Simulation summary

Within DFT (r2SCAN), interstitial H (charge 0; as H on metal; nearest metals Zn at 1.7 Å, Zn at 1.8 Å, Ga at 3.1 Å, Zn at 3.4 Å and Ga at 3.6 Å) in underdense amorphous InGaZnO$_{4}$ of density 5.53 g/cm³ (remark: not checked against measurements; a learned potential made the glass; the structure isn't a minimum in HSE06; this form is never the stable one in HSE06) is found to have a standard deviation of the complete electron paramagnetic resonance line shape from hyperfine coupling to indium, gallium and hydrogen nuclei of 10.3 mT, a second-moment width √M$_{2}$ of the full In, Ga and H ESR hyperfine envelope omitting the nucleus with the largest share of M$_{2}$ of 2.5 mT and a spin participation ratio (as a fraction of a cell of about 170 atoms) of 0.039.